Computed values

When LiCdTeI (space group R3m) is calculated with r²SCAN, the formation energy is -1.00 eV per atom.

When BeZnSe$_{2}$ (space group Pmc2$_{1}$) is calculated with LDA, the formation energy is -0.73 eV per atom.